First-principles data

With DFT-r2SCAN, we obtain for LiCeCuP2 (space group P3m1) a nearest-neighbour Li–P distance of 2.38 Å, a nearest-neighbour Cu–P distance of 2.43 Å and a nearest-neighbour Ce–P distance of 2.83 Å.
With DFT-r2SCAN, we obtain for Au2 Pt1 (space group No. 139) a nearest-neighbour Pt–Au distance of 2.85 Å.
Calculations on Au2 Co1 Ir1 La6 (space group No. 14) with DFT-r2SCAN yield a nearest-neighbour La–Co distance of 2.67 Å, a nearest-neighbour La–Ir distance of 2.83 Å and a nearest-neighbour La–Au distance of 3.12 Å.
With DFT-r2SCAN, we obtain for Mg1 P2 Pt2 Y1 (space group No. 194) a nearest-neighbour Pt–P distance of 2.35 Å, a nearest-neighbour Mg–Pt distance of 2.83 Å and a nearest-neighbour Y–P distance of 2.95 Å.
Calculations on NpZrO3 (space group Pmc21) with r²SCAN+U yield a nearest-neighbour Zr–O distance of 2.12 Å and a nearest-neighbour Np–O distance of 2.26 Å.
Calculations on Cs6 O7 Ti2 (space group No. 14) with DFT-r2SCAN yield a nearest-neighbour Ti–O distance of 1.80 Å and a nearest-neighbour Cs–O distance of 2.96 Å.
Calculations on Rb3Ho(AsO4)2 (space group P-3m1) with DFT-r2SCAN yield a nearest-neighbour As–O distance of 1.65 Å, a nearest-neighbour Ho–O distance of 2.23 Å and a nearest-neighbour Rb–O distance of 2.69 Å.
With DFT-r2SCAN, we obtain for Ge2 In1 Y1 (space group No. 123) a nearest-neighbour In–Ge distance of 3.07 Å and a nearest-neighbour Y–Ge distance of 3.07 Å.
Calculations on Mg3Al7Si4O22 (space group Amm2) with DFT-r2SCAN yield a nearest-neighbour Si–O distance of 1.58 Å, a nearest-neighbour Al–O distance of 1.67 Å and a nearest-neighbour Mg–O distance of 1.98 Å.
With DFT-r2SCAN, we obtain for Ni8 Pt2 Rh1 (space group No. 12) a nearest-neighbour spacing d(Ni–Ni) of 2.44 Å, a nearest-neighbour Ni–Pt distance of 2.52 Å and a nearest-neighbour Ni–Rh distance of 2.52 Å.
With r²SCAN+rVV10, we obtain for Au2 Cl2 Se1 (space group No. 2) a nearest-neighbour Au–Cl distance of 2.37 Å and a nearest-neighbour Au–Se distance of 2.43 Å.
With DFT-r2SCAN, we obtain for Ge3 Li2 Lu3 (space group No. 63) a nearest-neighbour Li–Ge distance of 2.50 Å and a nearest-neighbour Lu–Ge distance of 2.86 Å.
Calculations on Ge4 N3 Sc10 (space group No. 139) with DFT-r2SCAN yield a nearest-neighbour Sc–N distance of 2.16 Å and a nearest-neighbour Sc–Ge distance of 2.79 Å.
With r²SCAN+rVV10, we obtain for Pd1 Sr8 Zn2 (space group No. 12) a nearest-neighbour spacing d(Zn–Zn) of 2.69 Å, a nearest-neighbour Sr–Pd distance of 2.95 Å and a nearest-neighbour Sr–Zn distance of 3.23 Å.
Calculations on Cs1 Lu1 Mn1 S3 (space group No. 63) with r²SCAN+rVV10 yield a nearest-neighbour Mn–S distance of 2.34 Å, a nearest-neighbour Lu–S distance of 2.70 Å and a nearest-neighbour Cs–S distance of 3.50 Å.
Calculations on As3 Ca2 Rh4 Ti1 (space group No. 115) with DFT-r2SCAN yield a nearest-neighbour Rh–As distance of 2.44 Å, a nearest-neighbour Ti–Rh distance of 2.52 Å and a nearest-neighbour Ca–As distance of 3.08 Å.